Computed values

LaNiSb in F-43m | the relaxation of a second structure type (r2SCAN) | theoretical change of the functional's gap to the ZrBeSi-type form -0.57 eV | change of volume to the ZrBeSi-type form -0.7 %
ZrIrBi in F-43m | the relaxation of a second structure type (r2SCAN) | theoretical change of the functional's gap to the ZrBeSi-type form -0.55 eV | change of volume to the ZrBeSi-type form -10.8 %
half-Heusler YPdSb in F-43m | the relaxation of a second structure type (r2SCAN) | theoretical change of the functional's gap to the ZrBeSi-type form -0.29 eV | change of volume to the ZrBeSi-type form -3.5 %